Simulation summary

With r2SCAN, we obtain for ordered Sn₀.₁Ge₀.₃Si₀.₆ (#44) a mean atomic volume of 22 Å³ per atom. With PBEsol, we obtain for Cd₃HgS₃Se (#38) a mean atomic volume of 26 Å³ per atom. Calculations on RuRhCdSn (#216) with PBEsol yield a mean atomic volume of 16 Å³ per atom. Calculations on Mg₂CdZnTe₄ (#115) (+1% biaxial strain in the (110) plane) with WC yield a mean atomic volume of 33 Å³ per atom. Calculations on MoIn4 (Im-3m) with LDA yield a mean atomic volume of 24 Å³ per atom. With BEEF-vdW, we obtain for Pb4S3SeTe4 (P3m1) (remark: doubtful: it relaxed to a cell whose proportions differ from the given one's by over 8%) a mean atomic volume of 33 Å³ per atom. With PET-OMat-S (machine-learned potential), we obtain for Mg₂BiAsP₂ (#1) a mean atomic volume of 25 Å³ per atom. With PET-OMAD-S (machine-learned potential), we obtain for YInSe2 (R3m) a mean atomic volume of 27 Å³ per atom. Calculations on Lu3InC6N12 (R3) with r²SCAN+SOC yield a mean atomic volume of 15 Å³ per atom. Calculations on AuPSeS (#1) with optB88-vdW yield a mean atomic volume of 24 Å³ per atom. With OFR2, we obtain for NbTe (P-6m2) a mean atomic volume of 21 Å³ per atom. Calculations on IrAl₅ (#47) (+1.6% biaxial strain in the (010) plane) with r2SCAN yield a mean atomic volume of 15 Å³ per atom.